Formula; Space group; System; Functional; Remark; Result
CrNi3Tl2Se4; P-4m2; uniaxial strain ∥ [001]: +1%, transverse dimensions constant; PBE; -; "nearest-neighbor distance averaged over all atoms 2.582 Å; distance from chromium to the closest atom in its first coordination shell 2.422 Å; longest Cr bond length in the first coordination shell 2.771 Å"
B12PbSn; P4/mmm; -; PBE; -; "a 4.211 Å; length of lattice vector c 8.422 Å; D_calc 5.066 g/cm^3; nearest-neighbor distance averaged over all atoms 1.905 Å; distance from boron to the closest atom in its first coordination shell 1.700 Å; longest B bond length in the first coordination shell 1.773 Å"
GaAlP2; R3m; -1.2% biaxial strain in the (0001) plane; PBEsol; -; "lowest zone-centre optic mode frequency (negative when imaginary) 67.94 cm^-1; mean electronic dielectric constant ε_∞ 9.368; long-wavelength refractive index n_∞ averaged over polarisation directions 3.061; birefringence (n_e − n_o) 0.006"
Pb3SnTi2O9; Pmm2; -; PBEsol; -; CBM effective mass 0.58 mₑ
Pb3ZrTi2O9; Cmmm; at 1.5 GPa; r²SCAN; -; "a 5.663 Å; lattice constant b 16.97 Å; length of lattice vector c 4.026 Å; D_calc 8.176 g/cm^3; nearest-neighbor distance averaged over all atoms 2.092 Å; distance from lead to the closest atom in its first coordination shell 2.528 Å"
CaWO4 (calcium tungstate); I41/a; ε_biax = -2% in the (001) plane; TASK; -; calculated minimum vertical band gap 4.941 eV
CoCuSi4; R-3m; -; PET-OMAD-S (machine-learned potential); -; V/N 13.3 A^3/atom
ZrMoO5; Pm; ε_biax = +2% in the (010) plane; PBEsol; -; V/N 14.0 A^3/atom
ordered NaCl0.5I0.5; R-3m; -; HSE06@PBE; -; calculated E_gap 4.22 eV
ordered Cs0.5Na0.5PbCl3; P4/mmm; -; PBEsol; doubtful; "mean electronic dielectric constant ε_∞ 4.126; long-wavelength refractive index n_∞ averaged over polarisation directions 2.031"
ordered Ba0.5Ca0.5HfO3; P4/mmm; -; PW91; -; CBM effective mass 0.49 mₑ
Mo2TeS3; Cm; +3% uniaxial strain along [001]; PBE+D3(BJ); -; V/N 19.3 A^3/atom
TiSiO4 (titanium orthosilicate); C2; -; rigid-ion Morse (force field); -; V/N 18.2 A^3/atom
Pb2HfNbO6; P4/mmm; -; MACE-MPA-0 (machine-learned potential); -; V/N 14.1 A^3/atom
Bi2TaSbO8; Cm; ε_biax = +0.75% in the (010) plane; PBEsol; -; calculated E_gap 2.70 eV
InAl2P2As; Imm2; -; PBE; -; heat of formation -0.46 eV per atom